DFT results

formula  symmetry  case  theory  work function [eV]
Y-Zr-Sn compound YZr₂Sn  Cmcm  (010) slab  DFT (r2SCAN)  2.90
Sr-Pd-Sn compound SrPd₂Sn₄  Cmcm  (510) slab  r2SCAN+rVV10  4.00
Ti₃Ru₄Si (titanium ruthenium silicide)  R-3m  (10-17) slab  DFT (r2SCAN)  3.46
Ti-W compound TiW₅  Cmmm  (100) slab  DFT (r2SCAN)  4.85
Sc-Mg-Ga compound Sc₅MgGa₃  P6₃/mcm  (0001) slab  DFT (r2SCAN)  3.01
YPdAu2  Pmmn  (100) surface  DFT (r2SCAN)  3.99
LaCu2Sb2  Cmcm  (131) surface  r2SCAN+rVV10  3.85
SrIrIn4  Pmma  (011) surface  DFT (r2SCAN)  2.90
Re-Al compound ReAl  P4/nmm  (001) slab  DFT (r2SCAN)  2.60
Pa-Sc-Os compound PaSc₃Os₄  P4/mmm  (312) slab  DFT (r2SCAN)  3.45
TaNb₄C₄ (tantalum niobium carbide)  C2/m  (101) slab  r2SCAN+rVV10  3.85
Zr₃AlC₂ MAX phase(10-10)  -  -  r2SCAN+rVV10  3.43
W2Si  Fddd  (131) surface  r2SCAN+rVV10  4.41
Ho₂Al₃Si₂ (holmium aluminum silicide)  C2/m  (311) slab  DFT (r2SCAN)  3.68
Zr-W compound ZrW₇  P4/mmm  (113) slab  DFT (r2SCAN)  4.31
Sr₃Pd₂As₃ (strontium palladium arsenide)  Cmcm  (010) slab  DFT (r2SCAN)  3.29
Ba₃LaO₄ (barium lanthanum oxide)  C2/m  (100) slab  r2SCAN+rVV10  2.79
Hf₂Te (hafnium telluride)  P6₃/mmc  (20-21) slab  r2SCAN+rVV10  3.97
LaRu₂Si₂ (lanthanum ruthenium silicide)  I4/mmm  (001) slab  DFT (r2SCAN)  2.00
Ru₃Si₇ (ruthenium silicide)  Im-3m  (111) slab  DFT (r2SCAN)  4.83
Rh-Zn compound RhZn₆  C2/c  (010) slab  r2SCAN+rVV10  4.47
LaGdO₂ (lanthanum gadolinium oxide)  R-3m  (10-11) slab  DFT (r2SCAN)  2.58
TaNbC2  R-3m  (10-14) surface  DFT (r2SCAN)  3.62
HfTi₄N (hafnium titanium nitride)  C2/c  (21-1) slab  DFT (PBEsol)  3.53